According to RPBE//rev-vdW-DF2, CH3C(O)2N(ads) on Cu(111) (remark: the same calculation in rev-vdW-DF2 missed its lab check; some starts fell apart, so it may be short-lived) has a reaction energy of formation from gaseous CH4, NH3, H2O and H2 of 6.52 eV.
At the r²SCAN+rVV10//rev-vdW-DF2 level, cyclo-C(CH3)N(CH3)SiHN(CH3) adsorbed on Co(0001) (remark: the same calculation in rev-vdW-DF2 missed its lab check) shows a reaction energy of formation from gaseous CH4, NH3, SiH4 and H2 of 2.98 eV.
At the HISS level, nitrogen substituting for oxygen in amorphous indium gallium zinc oxide (In:Ga:Zn = 1:1:2) (O position with first-shell Ga at 1.86, 1.88 Å and Zn at 1.99 Å in the undefected host, E_F at the CB minimum, (1/2)N2 and (1/2)O2 as energy references) (remark: a learned potential made the glass; not checked against measurements, and a related check on crystals missed; one site in one model) shows a formation energy of the defect in the -1 charge state of 3.58 eV.
According to HISS, Cl on O's site in amorphous In-Ga-Zn oxide (In:Ga:Zn = 1:3:6) (at an O site originally bonded to Ga at 1.82 Å, Ga at 1.83 Å, Zn at 1.98 Å, Fermi level at the conduction band minimum, against ½Cl2 and ½O2) (remark: a learned potential made the glass; not checked against measurements; one site in one model; the ion has left its site, so it's more like an interstitial near a neutral vacancy) has a formation energy of the defect in the -1 charge state of 2.88 eV.
According to r²SCAN+rVV10//rev-vdW-DF2, EtCp adsorbed on Ru(10-15) (remark: the same calculation in rev-vdW-DF2 missed its lab check) has a ΔE_f [CH4(g)/H2(g) reference] of 4.90 eV.
According to RPBE//rev-vdW-DF2, CHCHCHCO adsorbed on Rh(111) (remark: the same calculation in rev-vdW-DF2 missed its lab check) has a ΔE_f (vs. CH4(g), H2O(g), H2(g)) of 5.82 eV.
According to r²SCAN+rVV10//rev-vdW-DF2, CHNC(ads) on Ir(111) (remark: the same calculation in rev-vdW-DF2 missed its lab check) has a ΔE_f (vs. CH4(g), NH3(g), H2(g)) of 3.73 eV.
According to DFT-r2SCAN, interstitial hydrogen close to the interface of nitridated SiO2 on the polar faces of 4H-SiC (4.9 Å into the 4H-SiC from interface 1, the Si face, (0001), of 4H-SiC against nitrided SiO2, bonded to 1 C + 1 Si at charge +1, bonded to 4 Si at charge -1, Fermi level at the VBM of 4H-SiC, against H2 molecules) (remark: one site in one model; its depth differs with its charge; not checked against measurements) has a formation energy, charge state -1 of 3.79 eV.
According to optB88-vdW//rev-vdW-DF2, TaBr2 adsorbed on the N termination of epsilon-TaN(10-11) (remark: the same calculation in rev-vdW-DF2 missed its lab check) has a formation energy, ΔE_form, using solid Ta, HBr gas and H2 gas as references of -3.83 eV.
At the DD-PBE0 level, self-trapped holes (a peroxide at charge +2) in amorphous In-Ga oxide (In:Ga = 1:1) (on atoms within a few Å of an O site at the top of the valence band, originally bonded to Ga at 1.85 Å, In at 2.06 Å, In at 2.16 Å, Fermi level at the conduction band minimum, against the perfect film) (remark: a learned potential made the glass; not checked against measurements, and a related check on crystals missed; one site in one model) shows a formation energy of the defect in the +2 charge state of 4.14 eV.
At the DD-PBE0 level, O_i defect in amorphous In-Zn oxide, cation ratio In:Zn = 5:1 (site whose q = 0 relaxed structure is a peroxide, In–O distances 2.11 and 2.17 Å to one O and 2.12 and 2.16 Å to its partner, n-type limit with E_F at the CBM, ½O2 reservoir) (remark: a learned potential made the glass; not checked against measurements, and a related check on crystals missed; a single hole may be bound too weakly; one site in one model; includes a lasting rearrangement of the glass; a lower form of another sort isn't counted) shows a formation energy of the defect in the -1 charge state of 0.89 eV.
According to RPBE//rev-vdW-DF2, Co(CH3CH(CH3)NCHCNCH(CH3)CH3)(iPr-dad) adsorbed on Co/Si-terminated CoSi(100) (iPr-dad: 1,4-diisopropyl-1,4-diazabutadiene) (remark: the same calculation in rev-vdW-DF2 missed its lab check) has an E_f (vs. Co(s), CH4(g), NH3(g), H2(g)) of 19.09 eV.
According to HISS, interstitial O in amorphous In-Ga oxide (In:Ga = 2:1) (at a site where it rests at charge 0 as a peroxide ion, with O bonded to Ga at 1.86 Å, In at 2.17 Å, and O bonded to In at 2.22 Å, In at 2.52 Å, Fermi level at the conduction band minimum, against ½O2) (remark: a learned potential made the glass; not checked against measurements, and a related check on crystals missed; one site in one model) has a formation energy of the defect in the 0 charge state of 0.79 eV.
According to optB88-vdW//rev-vdW-DF2, SiH2CH3 adsorbed on Si-terminated TiSi(210) (axes b < c < a) (remark: the same calculation in rev-vdW-DF2 missed its lab check) has a ΔE_f (vs. CH4(g), SiH4(g), H2(g)) of -0.73 eV.
According to HSE06 (relaxed in HSE06), O_i defect in amorphous In-Ga oxide, cation ratio In:Ga = 1:5 (at a site where it rests at charge 0 as a peroxide ion, with O bonded to Ga at 1.95 Å, Ga at 1.98 Å, and O bonded to Ga at 1.92 Å, In at 2.58 Å, Fermi level at the conduction band minimum, against ½O2) (remark: a learned potential made the glass; not checked against measurements, and a related check on crystals missed; one site in one model) has a formation energy of the defect in the 0 charge state of 1.21 eV, a formation energy of the defect in the -1 charge state of -0.20 eV and a formation energy of the defect in the -2 charge state of -1.98 eV.
At the rev-vdW-DF2 level, CH2C(C)CHCHC on (010)-oriented ScSi with a mixed Sc/Si terminating layer (crystal axes chosen so that c < a < b) (remark: this method missed its lab check) shows a ΔE_f [CH4(g)/H2(g) reference] of 6.68 eV.
According to r²SCAN+rVV10//rev-vdW-DF2, the MoO(H2O)(NH2) adsorbate on the mixed molybdenum/nitrogen termination of beta-Mo2N(001) (remark: the same calculation in rev-vdW-DF2 missed its lab check) has an E_f (vs. Mo(s), NH3(g), H2O(g), H2(g)) of -2.83 eV.
According to DFT-r2SCAN, nitrogen substituting for oxygen in amorphous indium gallium zinc oxide (In:Ga:Zn = 5:1:6) (replacing O that was bonded to Zn at 1.91, 1.93, 1.94 and 1.98 Å, Fermi energy at the conduction band edge, with respect to ½N2 and ½O2) (remark: a learned potential made the glass; not checked against measurements, and a related check on crystals missed; one site in one model) has a formation energy of the defect in the -1 charge state of 4.41 eV.
At the RPBE//rev-vdW-DF2 level, CH3CC adsorbed on Mo(321) (remark: the same calculation in rev-vdW-DF2 missed its lab check) shows a ΔE_f [CH4(g)/H2(g) reference] of 2.64 eV.
According to DD-PBE0, chlorine substituting for oxygen in amorphous indium gallium zinc oxide (In:Ga:Zn = 2:3:1) (site mean, E_F set to the CBM, μ values = ½E(Cl2) and ½E(O2)) (remark: a learned potential made the glass; not checked against measurements) has a formation energy of the defect in the +1 charge state of 2.59 eV.
At the DD-PBE0 level, one excess H2O in molecular or dissociated (2 OH) form in a-InGaZnO (In/Ga/Zn = 1/3/2) (at a site beside a void where it rests at charge 0 as two hydroxyls, with O bonded to Ga at 1.89 Å, Zn at 2.00 Å, Zn at 2.28 Å, and O bonded to Ga at 1.94 Å, Zn at 1.99 Å, Fermi level at the conduction band minimum, against water vapour) (remark: a learned potential made the glass; not checked against measurements, and a related check on crystals missed; without dispersion; one site in one model) shows a formation energy of the defect in the 0 charge state of -1.10 eV.
At the rev-vdW-DF2 level, N/Ti-terminated TiN(100) with adsorbed TiNI3 (remark: this method missed its lab check) shows an E_f (vs. Ti(s), HI(g), NH3(g), H2(g)) of -6.58 eV.
According to rev-vdW-DF2, Ir(cyclo[C(CHCH3)CHCHCHCH]) adsorbed on Si-terminated IrSi(011) (axes b < a < c) (remark: this method missed its lab check) has a formation energy, ΔE_form, using solid Ir, CH4 gas and H2 gas as references of 5.70 eV.
According to rev-vdW-DF2, atomic H adsorbed on Al-terminated θ-CuAl2(001) precovered with 15.7 Al per nm² (1.46 nm² surface supercell) (remark: this method missed its lab check on clean surfaces) has a formation energy with H2(g) as the reference state of -0.08 eV and a change in E_ads with respect to the pristine surface (positive = less strongly bound) of 0.01 eV.
According to HISS, an O vacancy near the interface of amorphous Al2O3 on amorphous InGaZn4O7 (5.0 Å into the amorphous InGaZn4O7 from interface 2, at a site bonded to 1 Ga + 3 In + 1 Zn, Fermi level at the VBM of amorphous InGaZn4O7, against O2 molecules) (remark: one site in one model; not checked against measurements) has a formation energy, charge state +1 of 0.65 eV and a formation energy, charge state 0 of 3.50 eV.
At the DFT-HSE06 level, interstitial O2 in a-InGaZnO4 (at a site beside a void where it rests at charge 0 as a triplet O2 molecule, with O bonded to Zn at 2.47 Å, and O bonded to In at 2.52 Å, In at 2.59 Å, Fermi level at the conduction band minimum, against O2 gas) (remark: a learned potential made the glass; not checked against measurements, and a related check on crystals missed; without dispersion; one site in one model) shows a formation energy of the defect in the 0 charge state of 1.35 eV, a formation energy of the defect in the -1 charge state of 0.42 eV and a formation energy of the defect in the -2 charge state of -0.22 eV.
According to optB88-vdW//rev-vdW-DF2, adsorbed CCN on Al-terminated Al3Ta(110) (remark: the same calculation in rev-vdW-DF2 missed its lab check) has a ΔE_f (vs. CH4(g), NH3(g), H2(g)) of 3.43 eV.
According to rev-vdW-DF2, the SiI/MoSi2(112) adsorption system (tetragonal phase, Si-terminated, 7.3 Si/nm² preadsorbed) (1.24 nm² surface supercell) (remark: this method missed its lab check on clean surfaces; the surface itself rearranges; the layer rearranges into a lower form than its reference; an adsorbed state may be short-lived; the search may have missed a lower arrangement of the layer) has a ΔE_f (vs. SiH4(g), HI(g), H2(g)) of -0.94 eV and a change in E_ads with respect to the pristine surface (positive = less strongly bound) of 0.29 eV.
At the DFT-HSE06 level, interstitial oxygen in amorphous indium gallium zinc oxide (In:Ga:Zn = 3:1:1) (at a site where it rests at charge 0 as a peroxide ion, with O bonded to Zn at 1.97 Å, Ga at 2.04 Å, and O bonded to In at 2.09 Å, In at 2.19 Å, Fermi level at the conduction band minimum, against ½O2) (remark: a learned potential made the glass; not checked against measurements, and a related check on crystals missed; a single hole may be bound too weakly; one site in one model) shows a formation energy of the defect in the -1 charge state of 1.00 eV.
At the rev-vdW-DF2 level, Al/Co-terminated CoAl(110) with adsorbed CH2NC (remark: this method missed its lab check) shows a ΔE_f (vs. CH4(g), NH3(g), H2(g)) of 2.82 eV.
At the DFT-HSE06 level, oxygen vacancy near the a-Al2O3/a-In3GaZn2O8 interface (layer: amorphous Al2O3, distance from interface 2: 5.2 Å, bonded atoms: 3 Al, Fermi level: VBM of a-In3GaZn2O8, reference: O2 molecules) (remark: one site in one model; not checked against measurements) shows a formation energy, charge state +1 of 3.86 eV and a formation energy, charge state 0 of 6.67 eV.
According to r²SCAN+rVV10//rev-vdW-DF2, SiOCH3 adsorbed on the Si-terminated HfSi(210) surface (b < c < a) (remark: the same calculation in rev-vdW-DF2 missed its lab check) has a reaction energy of formation from gaseous CH4, H2O, SiH4 and H2 of 0.02 eV.